First-principles data

Within DFT-r2SCAN, the (110) FeAuZn surface (space group P4/nmm, #129) (8.3 Å thin film) is found to have a work function φ of 4.77 eV.

the (110) Sr2HgGe surface (space group Fm-3m, #225) (13.6 Å thin film) was studied in HSEsol+SOC (remark: doubtful), where its work function φ equals 3.04 eV.

Within DFT-HSE06, LaRhAgGa2 (space group Cmme, #67) is found to have a density of states N(E) averaged over approximately E_F ± 0.4 eV of 0.434 states/eV per atom.

the (111) Hf6Zr2N surface (space group Fm-3m, #225) (5.1 Å thin film) was studied in DFT-r2SCAN, where its surface energy per unit area equals 1.81 J/m².

Within WC, Rb2KVOF5 (space group I4mm) is found to have a theoretical largest spacing between adjacent energy levels near the Fermi level of 3.294 eV and a theoretical HOMO-LUMO energy gap ΔE_HL of 0.932 eV.

MgSc5Se6 (space group C2/m) was studied in PET-OMat-S (machine-learned potential), where its lowest zone-centre optic mode frequency (negative when imaginary) equals 19.93 cm-1.

Within r2SCAN+rVV10, the (010) VCr5 surface (space group Cmmm, #65) (12.0 Å thin film) is found to have a density of states N(E) averaged over approximately E_F ± 0.2 eV of 0.724 states/eV per atom.

the (100) Pb3S2Se surface (space group Immm, #71) (8.4 Å thin film) was studied in LAK, where its E_vac − E_VBM equals 4.74 eV.

Within HLE16, V_In^0 (site 2 of 4) in In4Ga3P6As (space group Imm2, #44) (calculated in a cell of 28 atoms) is found to have a largest local spin magnetic moment μ_spin of 0.364 μ_B.

A neutral Ta-on-Ru antisite in Ta3NbW2Ru2 (space group Pmm2) (32-atom cell, from the pure elements) was studied in DFT-PBEsol, where its energy of formation equals 0.56 eV.

Within AM05, Sr2PdNi3Sn4 (space group P-4m2, #115) is found to have a density of states N(E) averaged over approximately E_F ± 0.4 eV of 0.622 states/eV per atom.

Ti3VZnAlC2 (space group Cm, #8) was studied in DFT-r2SCAN, where its theoretical VBM–CBM gap equals 0.00 eV.

Within DFT-HSE06, a neutral C vacancy (site 5 of 6) in Ta3Nb2TiC6 (space group P1) (24-atom cell) is found to have a density of states N(E) averaged over approximately E_F ± 0.4 eV of 0.260 states/eV per atom.

A sheet of PdSe6I2 (space group P-1) (3 layers) was studied in HSE06+D3, where its cleavage energy E_cl equals 0.24 J/m².

Within r2SCAN+D3(BJ), V_Mo^0 (next to 2 S, 2 Se and 2 Te) in Mo3S3Se2Te (space group P1, #1) (36 atoms per supercell, pure elements as reference) is found to have an energy of formation of 5.34 eV.

the (10-10) Co5Al surface (space group P-62m, #189) (7.4 Å thin film) was studied in DFT-HSE06 (remark: doubtful: the cells may be in different spin or electronic states, so their differences needn't come from the stated change), where its net spin moment equals 1.61 Bohr magnetons per atom.